First-principles data

[PBEsol] Ga2O3 (C2/m, no. 12), prototype: β-Ga2O3, cell: b < c < a, beta = 104°, uniaxial strain ⊥ (010), lateral cell vectors fixed (remark: past the first instability in r2SCAN): true tensile stress at 9% strain = 22.7 GPa, true tensile stress at 12% strain = 27.2 GPa, true tensile stress at 15% strain = 30.3 GPa, true tensile stress at 18% strain = 32.0 GPa, true tensile stress at 21% strain = 32.2 GPa, true tensile stress at 22.5% strain = 31.8 GPa
[rev-vdW-DF2] CCN* → CN* + C* on Al/Co-terminated CoAl(110) (remark: not checked against measurements): reaction energy for separately adsorbed reactants and products = -0.75 eV
[HSE06 ΔSCF on r2SCAN+rVV10 geometries] bare (-111) surface of monoclinic HfO2, Si atom (bonded to H and 3 C) of intact adsorbed SiHMe3, coverage = 0.76/nm2 (remark: its lab check passed, but had no case like this): Si 2p3/2 binding energy (referenced to the vacuum level of the adsorbate-free surface, calibrated to one measured line) = 106.07 eV
[r2SCAN+rVV10] hydroxylated bixbyite In2O3(111) substrate with 3.4 × 10¹⁴ bridging OH groups/cm², surface In atom (bonded to 5 O; 1.5 Å below the adsorbate-free surface's top heavy atom) beside the adsorbed product of the step O-H* + AlCl3 → O-AlCl2* + HCl, coverage = 0.56/nm2 (remark: the product may have lower forms): smallest bonded In–O distance = 2.09 Å, maximum In–O bond length = 2.28 Å
[r²SCAN] amorphous Ga-Zn oxide (Ga:Zn = 1:5), O atom (bonded to 1 Ga and 3 Zn; 3.25 Å from the defect) at interstitial H (charge +1; as a hydroxyl; nearest metals Ga at 2.4 Å, Zn at 2.4 Å, Zn at 2.5 Å, Ga at 2.6 Å and Zn at 2.7 Å) (remark: not checked against measurements; a learned potential made the glass; without the cell's charged background, about 0.2 eV higher per unit of positive charge; with the core hole its sign may differ): O 1s binding energy shift without final-state effects, relative to the O average in the defect-free film = 0.21 eV, initial-state ΔBE(O 1s) vs. the same atom without the defect = 0.15 eV
[transition-state theory on r2SCAN+rVV10] amorphous Si3N4 with 4.3 NH2 and 4.3 NH per nm², etch step (*N)3Si(NH2) + HF(g) → (*N)3SiF + NH3(g) (HF replacing NH2, with a neighbouring group of the surface as the proton's relay), at the Si that starts bonded to N at 1.72, N at 1.75, N at 1.77 and N at 1.77 Å, whose 1.72 Å bond breaks, 1.16 nm² cell (remark: this method missed its lab check on barriers; its edge-sharing tetrahedra may be unusually reactive; one patch of a glass that a learned potential made; one site of one small amorphous model; the surface is metastable, as it has a lower form): log10 of the elementary-step rate per free surface site in s⁻¹ from the gas at p = 1 Torr and T = 250 °C = -1.8, log10 of the elementary-step rate per free surface site in s⁻¹ from the gas at p = 1 Torr and T = 600 °C = -0.4, log10 k (k in s⁻¹, reaction from the adsorbed state, 25 °C) = -10.3, log10 k (k in s⁻¹, reaction from the adsorbed state, 250 °C) = -0.7, log10 k (k in s⁻¹, reaction from the adsorbed state, 600 °C) = 4.3
[rev-vdW-DF2] substitutional Zr at a site 0.7 Å below the Ru(10-10) surface: h_Zr above the clean-surface top atomic plane = -0.44 Å, Zr displacement from the ideal lattice site = 0.25 Å, minimum Zr–Ru interatomic distance = 2.71 Å, partial charge on Zr from Bader analysis = 1.37 e, maximum displacement of the host atoms = 0.15 Å
[r2SCAN+rVV10] substrate-free cubic CeO2 film (Fm-3m fluorite phase, (111) orientation, 6 cation layers), 1 Hf (on Ce) per 102 Å² 1×2 cell, clean faces, dopants at the film centre (remark: not checked against measurements): average bond-vector distortion on doping, cation layer 1 from the surface, two-face average = 0.01 Å, average bond-vector distortion on doping, cation layer 2 from the surface, two-face average = 0.01 Å, average bond-vector distortion on doping, cation layer 3 from the surface, two-face average = 0.04 Å
[PBEsol on HSE06 geometries] sapphire (Al2O3), Mg–F complex (Mg(Al)–F(O)), charge -1, spin 1/2, about C1 symmetry, nucleus: Al with 5 O at 1.83 to 2.04 Å, with the most spin (remark: this charge is never the stable one; the isotropic part lacks core polarization): a_iso(²⁷Al) = 715 MHz, ²⁷Al anisotropic hyperfine constant b (A∥ = a + 2b) = 22.0 MHz
[HSE06] GaInO4Zn (P2/m, no. 10), F–Li complex (F(i)–Li(Zn)), cation-ordered structure, total magnetic moment 4 μB for q = +2 and 3 μB for q = +1 (remark: the same atoms are lower as another defect; the carrier changes its orbital on the way; such barriers missed their lab check, and real ones can be far lower): classical thermal barrier for hole capture from the 1D configuration-coordinate model, starting charge state +1 = 0.21 eV
[r²SCAN] NTi (Fm-3m, no. 225), C at a vacancy trap on the Ti sublattice, C with 1 N in its coordination shell, host N pushed out of the lattice sites: q_Bader(C) = -0.58 e, C Bader volume = 8.0 Å^3
[transition-state theory with Eckart tunneling on r2SCAN-D4//ωB97X-D3(BJ)] gas-phase proton-transfer reaction WF6 + HBr → WBrF5 + HF (remark: the same calculation in ωB97M-V missed its lab check on rates; part of the path wasn't followed, so the barrier may be higher): decadic logarithm of the reaction rate constant in cm³ per molecule per second at 100 °C in the high-pressure limit = -26.3, decadic logarithm of the reaction rate constant in cm³ per molecule per second at 200 °C in the high-pressure limit = -23.4, decadic logarithm of the reaction rate constant in cm³ per molecule per second at 300 °C in the high-pressure limit = -21.5, decadic logarithm of the reaction rate constant in cm³ per molecule per second at 400 °C in the high-pressure limit = -20.1